DFT results

We ran r2SCAN on Pb5C4Ge (R3m) (remark: doubtful: it includes the strain energy of another functional's geometry) and found that its formation energy is 1.25 eV per atom.
We ran PBE on PbGeNAs (No. 156) and found that its formation energy is 0.22 eV per atom.
We ran r2SCAN on MnFe2Pd4Ni5 (Pmm2) (remark: doubtful: it includes the strain energy of another functional's geometry) and found that its formation energy is -0.16 eV per atom.
When Ta2O5 (No. 25) is calculated with PBE, the formation energy is -2.90 eV per atom. Experimentally, Ta2O5 (phase not stated) has a formation enthalpy of -2091.6 kJ/mol (298 K).
We ran PBE on LiZn2 (P6/mmm) and found that its volume is 15.2 Å³ per atom.
We ran PW91 on B2 TiCo (Pm-3m) and found that its magnetic moment is 0.43 μB per atom.
We ran PET-OMat-S (machine-learned potential) on Zr2N (No. 136) ((001) biaxial strain, ε = -1.5%) and found that its volume is 15.9 Å³ per atom.
We ran PBEsol on CaZnO2 (No. 12) and found that its density is 4.862 g/cm³, its lattice constant a is 5.425 Å, its lattice constant b is 9.935 Å, its lattice constant c is 5.424 Å, its β of the conventional cell is 105.5 ° and its mean distance from the Ca site to its 6 nearest neighbours is 2.330 Å.
We ran rev-vdW-DF2 on AuAlH4 (No. 65) and found that its density is 5.712 g/cm³, its mean distance to the nearest neighbour is 1.632 Å, its lattice constant a is 5.407 Å, its lattice constant b is 7.325 Å, its lattice constant c is 3.347 Å and its mean distance from the Al site to its 2 nearest neighbours is 1.601 Å.
When beta-Si3N4 (P63/m) (-2.4% biaxial strain in the (0001) plane) is calculated with PBEsol, the lattice constant a is 7.442 Å, the lattice constant c is 2.945 Å, the density is 3.299 g/cm³, the mean distance to the nearest neighbour is 1.709 Å, the shortest distance from N to its first shell of neighbours is 1.704 Å and the longest distance from N to its first shell of neighbours is 1.729 Å. Experiment gives unstrained Si3N4 (β, P63/m) a = 7.606, c = 2.909 Å and a density of 3.187 g/cm³ (calculated from lattice constants).
When Ga7YP8 (No. 156) is calculated with PBE, the formation energy is -0.49 eV per atom.
When Cu2AgF3 (P-3m1) is calculated with PBEsol, the density is 6.766 g/cm³, the mean distance to the nearest neighbour is 2.222 Å, the lattice constant a is 2.929 Å, the lattice constant c is 9.643 Å and the mean distance from the Cu site to its 6 nearest neighbours is 2.177 Å.
When ZrNiCu (No. 189) is calculated with WC, the volume is 14.6 Å³ per atom.
When HfWO5 (No. 107) (under 20 GPa) is calculated with r2SCAN+rVV10, the volume is 13.7 Å³ per atom.
We ran MACE-MPA-0 (machine-learned potential) on Zn2GaAl3O8 (Cm) (remark: without LO-TO splitting) and found that its highest zone-center phonon is 798 cm⁻¹.
We ran RPBE on ordered Sn0.25Si0.75 (No. 44) and found that its volume is 24.5 Å³ per atom.
When cubic perovskite KPbBr3 (No. 221) is calculated with PBEsol, the volume is 40.2 Å³ per atom.
When NaLiFe2P2 (P4mm) is calculated with MACE-MPA-0 (machine-learned potential), the volume is 15.1 Å³ per atom.
We ran PW91 on Pb2NbSnO6 (P4/mmm) (remark: doubtful: it includes the strain energy of another functional's geometry) and found that its formation energy is -1.68 eV per atom.
When SrCaTiO4 (No. 107) ((001) plane strained biaxially by -3%, remaining dimensions unchanged) is calculated with RPBE (remark: doubtful), the electron effective mass is 0.57 electron masses.
We ran rigid-ion Morse (force field) on brookite (TiO2) and found that its shear modulus (Hill average) is 110.0 GPa, its Young's modulus (Hill average) is 280.7 GPa, its Poisson's ratio (Hill average) is 0.276, its longitudinal speed of sound in a polycrystal is 9.328 km/s, its transverse speed of sound in a polycrystal is 5.185 km/s and its elastic Debye temperature is 777.6 K. As measured, TiO2 (rutile, P42/mnm) has a shear modulus of 108.1 GPa, a Young's modulus of 283 GPa (ceramic), a Poisson's ratio of 0.29 (isotropic polycrystalline average), a longitudinal speed of sound of 9.27 km/s (polycrystal), a transverse speed of sound of 5.4 km/s (single crystal) and a Debye temperature of 758 K.
We ran PBEsol on SnGe4SiN8 (No. 6) (-0.8% strain applied along the [100] axis) (remark: doubtful) and found that its hole mass (harmonic mean over directions) is 6.356 m_e.
We ran LDA on Ni3Cu3Sn2 (No. 25) ((001) biaxial strain, ε = +1.2%) and found that its longest distance from Ni to its first shell of neighbours is 2.696 Å and its strain normal to the (001) plane is -1.468 %.
We ran PBEsol on ε-Ag3Sn (No. 59) ((010) plane strained biaxially by +4.5%, remaining dimensions unchanged) (remark: doubtful) and found that its energy relative to the unstrained cell is 43.60 meV/atom.